Simulation summary

LiNbO3-type lithium tantalate, point defect Ti_i; HSE06 (remark: the guest may have taken a host atom's site); shortest Ti–O bond length, q = +4: 1.89 angstrom; shortest Ti–O bond length, q = +3: 2.00 angstrom; shortest Ti–O bond length, q = +1: 2.08 angstrom; shortest Ti–O bond length, q = 0: 2.05 angstrom
polar orthorhombic hafnium oxide [Pca21, no. 29], point defect Ti_Hf; HSE06; shortest Ti–O bond length, q = +2: 1.86 angstrom; off-center displacement of Ti (charge state +2): 0.36 angstrom; shortest Ti–O bond length, q = 0: 1.86 angstrom; off-center displacement of Ti (charge state 0): 0.08 angstrom; shortest Ti–O bond length, q = -1: 2.02 angstrom; off-center displacement of Ti (charge state -1): 0.07 angstrom
HfZrO4 (HZO) [Cmmm, no. 65], point defect Ti_i; r²SCAN; shortest Ti–O bond length, q = +2: 1.98 angstrom; shortest Ti–O bond length, q = +1: 2.06 angstrom; shortest Ti–O bond length, q = -1: 2.14 angstrom; shortest Ti–O bond length, q = -2: 2.14 angstrom
periclase (magnesium oxide), point defect Ti_i; HSE06 (remark: the guest may have taken a host atom's site); shortest Ti–O bond length, q = +4: 1.82 angstrom
corundum-type gallium oxide, point defect Ti_Ga; r²SCAN (remark: this charge state isn't settled); shortest Ti–O bond length, q = 0: 1.92 angstrom; off-center displacement of Ti (charge state 0): 0.04 angstrom
HfSiO4 [I41/amd], Ti on Hf's site; HSE06 (remark: this charge state isn't settled); shortest Ti–O bond length, q = +2: 1.89 angstrom; off-center displacement of Ti (charge state +2): 0.30 angstrom; shortest Ti–O bond length, q = 0: 2.04 angstrom; off-center displacement of Ti (charge state 0): 0.00 angstrom; shortest Ti–O bond length, q = -1: 2.12 angstrom; off-center displacement of Ti (charge state -1): 0.00 angstrom
ferroelectric LiNbO3 [R3c], Ti on Li's site; r²SCAN; shortest Ti–O bond length, q = +3: 1.90 angstrom; off-center displacement of Ti (charge state +3): 0.05 angstrom; shortest Ti–O bond length, q = +2: 1.96 angstrom; off-center displacement of Ti (charge state +2): 0.11 angstrom; shortest Ti–O bond length, q = +1: 1.96 angstrom; off-center displacement of Ti (charge state +1): 0.23 angstrom
B-tantalum pentoxide [C2/c, no. 15], point defect Ti_i; DD-RSH-CAM (remark: this charge state isn't settled); shortest Ti–O bond length, q = -2: 2.01 angstrom
YAG (Y3Al5O12) [Ia-3d], interstitial Ti; r²SCAN; shortest Ti–O bond length, q = +4: 1.80 angstrom; shortest Ti–O bond length, q = +3: 1.80 angstrom; shortest Ti–O bond length, q = +2: 1.93 angstrom; shortest Ti–O bond length, q = +1: 2.09 angstrom; shortest Ti–O bond length, q = 0: 2.09 angstrom